formula, case, theory, remark, result
H3O⁺-mediated In–P bond hydrolysis in In(OH)2(H2O)–PH2 (InP cluster model) in aqueous solution, "6 extra explicit H2O, [etchant] = 1 M, hydrolysis pathway", LC-ωPBE-D3(BJ)/SMD//B3LYP-D4, this method missed its lab check; includes the metal's uptake of water; the metal may hold too few waters, "Gibbs energy of the reactant complex relative to the separated reactants (25 °C) -40.2 kJ/mol; Gibbs energy of the first transition state relative to the separated reactants (H transfer, 25 °C) 24.9 kJ/mol; Gibbs energy of the intermediate relative to the separated reactants (with the bond whole and no new group other than water on the metal, 25 °C) -31.4 kJ/mol; Gibbs energy of the product complex relative to the separated reactants (25 °C) -31.8 kJ/mol"
aqueous reaction SiF3-OH + H3PO4 (Si-O bond cleavage), "explicit solvation by 3 further H2O, 1 mol dm⁻³ etchant, by an associative mechanism", LC-ωPBE-D3(BJ)/SMD//B3LYP-D4, this method missed its lab check, "Gibbs energy of the reactant complex relative to the separated reactants (25 °C) 14.5 kJ/mol; Gibbs energy of the first intermediate relative to the separated reactants (adduct, 25 °C) 11.7 kJ/mol; Gibbs energy of the second transition state relative to the separated reactants (H transfer, 25 °C) 22.8 kJ/mol; Gibbs energy of the second intermediate relative to the separated reactants (adduct, 25 °C) 19.9 kJ/mol; Gibbs energy of the product complex relative to the separated reactants (25 °C) 45.9 kJ/mol"
aqueous cleavage of the Si-Si bond of SiH3-SiH3 (a cluster model of silicon) by water, "+2 explicit H2O, pure H2O, direct, no adduct", ωB97M-V/C-PCM//B3LYP-D4, this method missed its lab check, "Gibbs energy of the reactant complex relative to the separated reactants (25 °C) 27.5 kJ/mol; Gibbs energy of the transition state relative to the separated reactants (Si-O forms, Si-Si breaks and H transfer, 25 °C) 155.6 kJ/mol; Gibbs energy of the product complex relative to the separated reactants (25 °C) -57.3 kJ/mol"
the aqueous cleavage of the Si-H bond of Si(SiH3)(OH)2-H (a cluster model of silicon) by NH2O⁻, "3 further explicit waters, etchant at 1 mol/L, associative path", ωB97M-V/C-PCM//B3LYP-D4, this method missed its lab check, "Gibbs energy of the reactant complex relative to the separated reactants (25 °C) -34.0 kJ/mol; Gibbs energy of the first transition state relative to the separated reactants (Si-O forms and H transfer, 25 °C) 5.9 kJ/mol; Gibbs energy of the first intermediate relative to the separated reactants (adduct, 25 °C) -18.3 kJ/mol; Gibbs energy of the second transition state relative to the separated reactants (Si-H breaks, 25 °C) 28.7 kJ/mol; Gibbs energy of the second intermediate relative to the separated reactants (with the bond broken and a new group on the center, 25 °C) -2.5 kJ/mol; Gibbs energy of the third transition state relative to the separated reactants (H transfer, 25 °C) 1.6 kJ/mol"
aqueous cleavage of the Si-O bond of Si(OH)2-O in the ring Si(OH)2O(SiH2O) (a cluster model of strained SiO2) by F⁻ with NH4⁺, "3 more waters included explicitly, 1 mol dm⁻³ etchant with its components already associated, proceeds associatively", r2SCAN-D4/SMD//B3LYP-D4, this method missed its lab check, "Gibbs energy of the reactant complex relative to the separated reactants (25 °C) 0.4 kJ/mol; Gibbs energy of the first transition state relative to the separated reactants (Si-F forms, 25 °C) 13.5 kJ/mol; Gibbs energy of the intermediate relative to the separated reactants (adduct, 25 °C) -36.6 kJ/mol; Gibbs energy of the second transition state relative to the separated reactants (Si-O breaks, 25 °C) -33.1 kJ/mol; Gibbs energy of the product complex relative to the separated reactants (25 °C) -89.2 kJ/mol"
the aqueous cleavage of the Si-Si bond of Si(SiH3)2F-SiH3 (a cluster model of silicon) by HF2⁻ with NH4⁺, "3 further explicit waters, etchant at 1 mol/L, its parts already together, associative path", LC-ωPBE-D3(BJ)/SMD//B3LYP-D4, this method missed its lab check, "Gibbs energy of the reactant complex relative to the separated reactants (25 °C) 15.2 kJ/mol; Gibbs energy of the intermediate relative to the separated reactants (adduct, 25 °C) 21.5 kJ/mol; Gibbs energy of the second transition state relative to the separated reactants (Si-Si breaks and 2 H transfers, 25 °C) 102.5 kJ/mol; Gibbs energy of the product complex relative to the separated reactants (25 °C) -79.6 kJ/mol"
aqueous-phase B–O bond scission by H2O in the B(OH)2–OSi(OH)3 cluster model of borosilicate glass, "without additional explicit water molecules, etchant 1 mol L⁻¹, direct path (no adduct)", LC-ωPBE-D3(BJ)/SMD//B3LYP-D4, this method missed its lab check, "Gibbs energy of the reactant complex relative to the separated reactants (25 °C) 10.8 kJ/mol; Gibbs energy of the transition state relative to the separated reactants (B-O forms, B-O breaks and H transfer, 25 °C) 144.2 kJ/mol; Gibbs energy of the product complex relative to the separated reactants (25 °C) 9.5 kJ/mol"
the aqueous cleavage of the Ge-O bond of Ge(OH)3-OGe(OH)3 (a cluster model of GeO2) by acid hydrolysis with H3O⁺, "6 further explicit waters, etchant at 1 mol/L, associative path", PBE0-D3(BJ)/SMD//B3LYP-D4, "this method missed its lab check; probably too high, as the hydronium must stay beside the bond", "Gibbs energy of the reactant complex relative to the separated reactants (25 °C) 10.1 kJ/mol; Gibbs energy of the first transition state relative to the separated reactants (Ge-O forms, 25 °C) 40.8 kJ/mol; Gibbs energy of the first intermediate relative to the separated reactants (adduct, 25 °C) 30.1 kJ/mol; Gibbs energy of the second transition state relative to the separated reactants (H transfer, 25 °C) 38.7 kJ/mol; Gibbs energy of the second intermediate relative to the separated reactants (adduct, 25 °C) 37.9 kJ/mol; Gibbs energy of the third transition state relative to the separated reactants (H transfer, 25 °C) 41.8 kJ/mol"
H2O2/HF(aq) oxidation of SiF3-H (Si-H bond), "stepwise oxidation mechanism, with 3 additional explicit waters, etchant as a preformed complex at 1 M", r2SCAN-D4/SMD//B3LYP-D4, this method missed its lab check, "Gibbs energy of the reactant complex relative to the separated reactants (25 °C) 22.8 kJ/mol; Gibbs energy of the first transition state relative to the separated reactants (Si-O forms and H transfer, 25 °C) 31.8 kJ/mol; Gibbs energy of the intermediate relative to the separated reactants (adduct, 25 °C) 15.6 kJ/mol; Gibbs energy of the second transition state relative to the separated reactants (H-O forms, Si-H breaks and O-O breaks, 25 °C) 30.0 kJ/mol; Gibbs energy of the product complex relative to the separated reactants (25 °C) -477.3 kJ/mol"
Ge–Ge bond scission in GeH(GeH3)2-GeH3 (Ge cluster model) by aqueous OH⁻ in the presence of N(CH3)4⁺, "direct mechanism with no adduct intermediate, 3 additional explicit waters, preformed etchant complex at 1 mol/L", PBE0-D3(BJ)/SMD//B3LYP-D4, this method missed its lab check, "Gibbs energy of the reactant complex relative to the separated reactants (25 °C) 24.8 kJ/mol; Gibbs energy of the intermediate relative to the separated reactants (with the bond broken and a new group on the center, 25 °C) 82.6 kJ/mol; Gibbs energy of the second transition state relative to the separated reactants (H transfer, 25 °C) 100.9 kJ/mol; Gibbs energy of the product complex relative to the separated reactants (25 °C) 48.4 kJ/mol"
the aqueous cleavage of the Si-N bond of Si(CH3)2(NH2)-NHSiH3 (a cluster model of SiCN) by HO2⁻ (keeping its O-O bond), "3 further explicit waters, etchant at 1 mol/L, associative path", ωB97M-V/C-PCM//B3LYP-D4, this method missed its lab check, "Gibbs energy of the reactant complex relative to the separated reactants (25 °C) 19.9 kJ/mol; Gibbs energy of the first transition state relative to the separated reactants (Si-O forms, 25 °C) 71.0 kJ/mol; Gibbs energy of the intermediate relative to the separated reactants (adduct, 25 °C) 55.0 kJ/mol; Gibbs energy of the second transition state relative to the separated reactants (Si-N breaks and H transfer, 25 °C) 85.9 kJ/mol; Gibbs energy of the product complex relative to the separated reactants (25 °C) 0.5 kJ/mol"
Si–Ge bond cleavage in SiH2(GeH3)-GeH3 (a cluster model of SiGe) by HF2⁻ in aqueous solution, "explicit solvation by 4 further H2O, 1 mol dm⁻³ etchant, by an associative mechanism", r2SCAN-D4/SMD//B3LYP-D4, this method missed its lab check, "Gibbs energy of the reactant complex relative to the separated reactants (25 °C) 28.8 kJ/mol; Gibbs energy of the first transition state relative to the separated reactants (Si-F forms and 2 H transfers, 25 °C) 63.2 kJ/mol; Gibbs energy of the first intermediate relative to the separated reactants (adduct, 25 °C) 47.7 kJ/mol; Gibbs energy of the second intermediate relative to the separated reactants (with the bond broken and a new group on the center, 25 °C) 78.5 kJ/mol; Gibbs energy of the third transition state relative to the separated reactants (Si-F forms and 2 H transfers, 25 °C) 82.7 kJ/mol; Gibbs energy of the third intermediate relative to the separated reactants (with the bond broken and a new group on the center, 25 °C) 64.5 kJ/mol"
"attack of the HO2⁻ anion on the Si-N bond of the silicon nitride model cluster Si(NHSiH3)(NH2)2-NH2 in aqueous solution, cleaving it with the O-O bond of the anion preserved", "explicit solvation by 3 further H2O, 1 mol dm⁻³ etchant, by an associative mechanism", LC-ωPBE-D3(BJ)/SMD//B3LYP-D4, this method missed its lab check, "Gibbs energy of the reactant complex relative to the separated reactants (25 °C) 19.4 kJ/mol; Gibbs energy of the first transition state relative to the separated reactants (Si-O forms, 25 °C) 41.3 kJ/mol; Gibbs energy of the first intermediate relative to the separated reactants (adduct, 25 °C) 38.8 kJ/mol; Gibbs energy of the second transition state relative to the separated reactants (H transfer, 25 °C) 34.3 kJ/mol; Gibbs energy of the second intermediate relative to the separated reactants (adduct, 25 °C) 11.7 kJ/mol; Gibbs energy of the third transition state relative to the separated reactants (Si-N breaks, 25 °C) 17.0 kJ/mol"
"aqueous oxidation of the Si-C bond in SiF3-CH2SiH3, a cluster model of SiC or SiCO, by H2O2", "microsolvated by 3 additional H2O, c(etchant) = 1 mol/L, oxidation in multiple steps", DLPNO-CCSD(T)/CBS//B3LYP-D4 plus ωB97M-V/SMD solvation, this method missed its lab check, "Gibbs energy of the reactant complex relative to the separated reactants (25 °C) 35.7 kJ/mol; Gibbs energy of the intermediate relative to the separated reactants (adduct, 25 °C) 63.8 kJ/mol; Gibbs energy of the second transition state relative to the separated reactants (Si-O forms, C-O forms, Si-C breaks, O-O breaks and H transfer, 25 °C) 128.6 kJ/mol; Gibbs energy of the product complex relative to the separated reactants (25 °C) -274.2 kJ/mol"
the aqueous cleavage of the Si-N bond of Si(OH)2F-NHSiH3 (a cluster model of silicon nitride) by HF2⁻ with NH4⁺, "3 further explicit waters, etchant at 1 mol/L, its parts already together, associative path", PBE0-D3(BJ)/SMD//B3LYP-D4, this method missed its lab check, "Gibbs energy of the reactant complex relative to the separated reactants (25 °C) 9.5 kJ/mol; Gibbs energy of the first transition state relative to the separated reactants (Si-F forms, 25 °C) 44.0 kJ/mol; Gibbs energy of the first intermediate relative to the separated reactants (adduct, 25 °C) 13.4 kJ/mol; Gibbs energy of the second transition state relative to the separated reactants (H transfer, 25 °C) 20.4 kJ/mol; Gibbs energy of the second intermediate relative to the separated reactants (adduct, 25 °C) -3.2 kJ/mol; Gibbs energy of the third transition state relative to the separated reactants (Si-N breaks, 25 °C) 4.8 kJ/mol"
the aqueous cleavage of the Si-H bond of SiH(GeH3)2-H (a cluster model of SiGe) by water (helped by H3PO4), "3 further explicit waters, etchant at 1 mol/L, direct path with no adduct", r2SCAN-D4/SMD//B3LYP-D4, this method missed its lab check, "Gibbs energy of the reactant complex relative to the separated reactants (25 °C) 27.0 kJ/mol; Gibbs energy of the transition state relative to the separated reactants (Si-O forms, Si-H breaks and 4 H transfers, 25 °C) 120.2 kJ/mol; Gibbs energy of the product complex relative to the separated reactants (25 °C) -26.5 kJ/mol"
the aqueous cleavage of the Ga-O bond of GaCl2(H2O)-OGa(OH)2(H2O) (a cluster model of Ga2O3) by OH⁻, "3 further explicit waters, etchant at 1 mol/L, hydrolysis", r2SCAN-D4/SMD//B3LYP-D4, "this method missed its lab check; includes the metal's uptake of water; the metal may hold too few waters; forms with a further bridge, which can be much lower, were left out", "Gibbs energy of the reactant complex relative to the separated reactants (25 °C) -69.3 kJ/mol; Gibbs energy of the transition state relative to the separated reactants (Ga-O breaks, 25 °C) -41.5 kJ/mol; Gibbs energy of the product complex relative to the separated reactants (25 °C) -61.8 kJ/mol"
"breaking of the Al-N bond in a cluster model of AlN, Al(OH)F(H2O)-NHAl(OH)2(H2O), on reaction with F⁻ in the aqueous phase", "plus 3 explicit H2O, etchant conc. 1 M, route beginning with attachment of the incoming group to the metal", r2SCAN-D4/SMD//B3LYP-D4, "this method missed its lab check; includes the metal's uptake of water; the metal may hold too few waters; forms with a further bridge, which can be much lower, were left out", "Gibbs energy of the reactant complex relative to the separated reactants (25 °C) -13.8 kJ/mol; Gibbs energy of the first transition state relative to the separated reactants (Al-F forms and H transfer, 25 °C) -2.3 kJ/mol; Gibbs energy of the intermediate relative to the separated reactants (with the bond whole and a new group other than water on the metal, 25 °C) -35.7 kJ/mol; Gibbs energy of the second transition state relative to the separated reactants (Al-N breaks, 25 °C) 8.3 kJ/mol; Gibbs energy of the product complex relative to the separated reactants (25 °C) -76.4 kJ/mol"
the aqueous cleavage of the B-O bond of BF2-OSi(OH)3 (a cluster model of borosilicate glass) by HO2⁻ (keeping its O-O bond), "3 further explicit waters, etchant at 1 mol/L, associative path", ωB97M-V/C-PCM//B3LYP-D4, this method missed its lab check, "Gibbs energy of the reactant complex relative to the separated reactants (25 °C) -34.0 kJ/mol; Gibbs energy of the first intermediate relative to the separated reactants (adduct, 25 °C) -121.7 kJ/mol; Gibbs energy of the second intermediate relative to the separated reactants (adduct, 25 °C) -50.4 kJ/mol; Gibbs energy of the product complex relative to the separated reactants (25 °C) -111.2 kJ/mol"
H3PO4-induced Si–C bond scission in Si(OSiH3)2(OH)–CH3 (low-k OSG cluster model) in water, "3 more waters included explicitly, 1 mol dm⁻³ etchant, proceeds directly with no adduct", PBE0-D3(BJ)/SMD//B3LYP-D4, this method missed its lab check, "Gibbs energy of the reactant complex relative to the separated reactants (25 °C) 19.7 kJ/mol; Gibbs energy of the transition state relative to the separated reactants (Si-O forms, Si-C breaks and 3 H transfers, 25 °C) 182.8 kJ/mol; Gibbs energy of the product complex relative to the separated reactants (25 °C) -66.6 kJ/mol"
"Al(OH)2(H2O)–PH2 + H2O (aqueous Al–P cleavage, AlP cluster model)", hydrolytic cleavage in neat water with 3 additional explicit waters, ωB97M-V/SMD//B3LYP-D4, this method missed its lab check; includes the metal's uptake of water; the metal may hold too few waters, "Gibbs energy of the reactant complex relative to the separated reactants (25 °C) -13.6 kJ/mol; Gibbs energy of the transition state relative to the separated reactants (Al-P breaks and H transfer, 25 °C) 33.8 kJ/mol; Gibbs energy of the product complex relative to the separated reactants (25 °C) -85.8 kJ/mol"
aqueous cleavage of the Si-O bond of Si(OSi(OH)3)2(OH)-OSi(OH)3 (a cluster model of SiO2) by H3PO4, "explicit solvation by 3 further H2O, 1 mol dm⁻³ etchant, by an associative mechanism", PBE0-D3(BJ)/SMD//B3LYP-D4, this method missed its lab check, "Gibbs energy of the reactant complex relative to the separated reactants (25 °C) -10.0 kJ/mol; Gibbs energy of the first transition state relative to the separated reactants (Si-O forms, 25 °C) 65.6 kJ/mol; Gibbs energy of the first intermediate relative to the separated reactants (adduct, 25 °C) 58.1 kJ/mol; Gibbs energy of the second transition state relative to the separated reactants (H transfer, 25 °C) 59.8 kJ/mol; Gibbs energy of the second intermediate relative to the separated reactants (adduct, 25 °C) 56.0 kJ/mol; Gibbs energy of the third transition state relative to the separated reactants (Si-O breaks, 25 °C) 58.6 kJ/mol"
Si-Si bond oxidation of SiH(OSiH3)(SiH3)-SiH3 (cluster model of silicon's native oxide) by H2O2 with HF in aqueous solution, "stepwise oxidation mechanism, with 3 additional explicit waters, etchant as a preformed complex at 1 M", ωB97M-V/C-PCM//B3LYP-D4, this method missed its lab check, "Gibbs energy of the reactant complex relative to the separated reactants (25 °C) 31.5 kJ/mol; Gibbs energy of the intermediate relative to the separated reactants (adduct, 25 °C) 84.9 kJ/mol; Gibbs energy of the second transition state relative to the separated reactants (Si-O forms, Si-Si breaks, O-O breaks and 2 H transfers, 25 °C) 116.4 kJ/mol; Gibbs energy of the product complex relative to the separated reactants (25 °C) -503.5 kJ/mol"
the aqueous cleavage of the Al-N bond of AlCl2(H2O)-NH2 (a cluster model of AlN) by acid hydrolysis with H3O⁺, "3 further explicit waters, etchant at 1 mol/L, hydrolysis", ωB97M-V/SMD//B3LYP-D4, this method missed its lab check; includes the metal's uptake of water; the metal may hold too few waters, "Gibbs energy of the reactant complex relative to the separated reactants (25 °C) -22.8 kJ/mol; Gibbs energy of the transition state relative to the separated reactants (Al-N breaks and H transfer, 25 °C) 36.9 kJ/mol; Gibbs energy of the product complex relative to the separated reactants (25 °C) -15.9 kJ/mol"